compound; symmetry; theory; result
Yb2MoN4; Pnma; r2SCAN; "largest site-resolved magnetic moment 0.83 μB; magnetization 0.17 T; ferromagnetic stabilization energy relative to the lowest competing magnetic order -3 meV per magnetic atom"
Y₆Co₃Ni; #8; r2SCAN; magnetic moment per atom 0.00 Bohr magnetons per atom
TaMnSi2; Immm; r2SCAN; "ρ 9.13 g/cm3; energy relative to competing phases 20 meV per atom; cohesive energy per atom 5.58 eV atom⁻¹; Fermi-level density of states 0.36 per eV per atom"
V3Te2Se; Pmmn; r2SCAN+rVV10; "ρ 6.39 g/cm3; energy relative to competing phases 14 meV per atom; cohesive energy per atom 4.52 eV atom⁻¹"
V2NiCu; Pm; r2SCAN; formation energy from the elements -0.10 eV atom⁻¹
Au₃GaO₄; #5; r2SCAN; cell volume per atom 14.7 Å3/atom
W₃SiN₅; #162; r2SCAN; "ρ 11.11 g/cm3; energy relative to competing phases 115 meV per atom; cohesive energy per atom 6.47 eV atom⁻¹; Fermi-level density of states 0.01 per eV per atom"
Zr2AgB3; P-3m1; r2SCAN; formation energy from the elements -0.77 eV atom⁻¹
Mg3ZrO5; P-1; r2SCAN; formation energy from the elements -3.17 eV atom⁻¹
CsAs2Cl7; Pnma; r2SCAN; formation energy from the elements -1.13 eV atom⁻¹
FrNiO₂; #64; r2SCAN; cell volume per atom 19.7 Å3/atom
BaWC2; I4/mmm; r2SCAN+rVV10; formation energy from the elements 0.12 eV atom⁻¹